formula, symmetry, theory, largest atomic moment [μB], magnetisation [T], size of the spin polarisation at Fermi level [%], lead of parallel spins over the best other order [meV per magnetic atom]
C4MnSc3, Immm, PBEsol, 1.11, 0.00, 0.00, -13